compound	symmetry	method	result
K$_{2}$La$_{2}$Ti$_{3}$O$_{10}$	I4/mmm, #139	r2SCAN meta-GGA	3d orbital population per Ti atom (occupied states) 2.0; Ti 3d-band center vs. VBM (occupied states) -2.89 eV; 2p orbital population per O atom (occupied states) 4.9; O 2p-band center vs. VBM (occupied states) -1.97 eV
Rb$_{3}$NaCu$_{2}$P$_{2}$	Pm, #6	r2SCAN+rVV10	m$_{h}$ at 4° to the (001) plane normal 2.6 m₀; m*$_{h}$,b 2.7 m₀; hole effective mass at 4° from the a axis 9.4 m₀